| formula | space group | theory | result | measured |
|---|---|---|---|---|
| BiRuO5 | P1 | HSE06 | calculated least direct gap 1.28 eV | - |
| hardystonite (Ca2ZnSi2O7) | - | HSE06 | calculated least direct gap 6.26 eV | - |
| Sr2CaF6 | Immm | HSE06 | calculated least direct gap 9.23 eV | - |
| thallium(I) triiodide | Cmcm | HSE06 | calculated least direct gap 1.65 eV; calculated band gap with spin-orbit coupling 1.23 eV | - |
| HgCd3Te2Se2 | Pmn2_1 | HSE06 | calculated least direct gap 1.01 eV; calculated band gap with spin-orbit coupling 0.81 eV | - |
| copper metaborate | Pccn | r²SCAN | calculated least direct gap 1.48 eV | CuB2O4 (I-42d): optical gap 3.8 eV (onset of charge-transfer absorption; weaker crystal-field absorption at 1.35-2.5 eV) |
| TiMoN4H2 | Pm | HSE06 | calculated least direct gap 1.91 eV | - |
| Rb3LiMg4Te4Br4 | P-43m | HSE06 | calculated least direct gap 3.76 eV; calculated band gap with spin-orbit coupling 3.51 eV | - |
| ordered Cd0.25Zn0.75Te | P-43m | HSE06 | calculated least direct gap 2.04 eV | - |
| InGa3Sb3As | P3m1 | HSE06 | calculated least direct gap 0.54 eV; calculated band gap with spin-orbit coupling 0.30 eV | - |
| CsRhGeSe2S2 | R3 | HSE06 | calculated least direct gap 2.14 eV; calculated band gap with spin-orbit coupling 2.01 eV | - |
| K2Se3S22 | C2 | HSE06 | calculated least direct gap 2.52 eV | - |